| formula | space group | system | theory | remark | l = 1 component of the spin population in the atom's PAW sphere [electrons] |
|---|---|---|---|---|---|
| monoclinic Ga<sub>2</sub>O<sub>3</sub> | - | Mg<sub>Ga</sub>–Ga<sub>i</sub>, charge +1, spin 1/2, on the Ga site with 6 O at a mean 2.00 Å, about C1 symmetry, nucleus: O with 3 Ga at 1.82 to 1.84 Å, 1.82 Å from the atom with the most spin | HSE | this charge is never the stable one | 0.037 |
| monoclinic HfO<sub>2</sub> | - | C<sub>O</sub>–W<sub>Hf</sub>, charge +1, spin 1/2, on the O site with 4 Hf at a mean 2.20 Å, about C1 symmetry, nucleus: O with 3 Hf at 2.03 to 2.14 Å, 2.9 Å from the atom with the most spin | HSE | this charge is never the stable one | 0.016 |
| alpha-Al2O3 | R-3c | Ga on Al's site next to Mg on Al's site, charge +2, spin 3/2, about C1 symmetry, nucleus: O with 4 Al at 1.87 to 2.02 Å, 4.59 Å from the atom with the most spin | HSE | - | 0.114 |
| alpha-quartz SiO2 | P3221 | Hf on Si's site next to interstitial Na, charge 0, spin 1/2, about C1 symmetry, nucleus: O with 1 Si at 1.58 Å, 1 Hf at 2.01 Å and 1 Na at 2.12 Å, 2.01 Å from the atom with the most spin | HSE | this charge is never the stable one | 0.008 |
| wurtzite AlN | P6<sub>3</sub>mc | B<sub>Al</sub>–Va<sub>N</sub>, charge 0, spin 1/2, about Cs symmetry, nucleus: N with 1 B at 1.62 Å and 3 Al at 1.91 to 1.94 Å, 1.62 Å from the atom with the most spin, mean of 2 alike | HSE | - | 0.011 |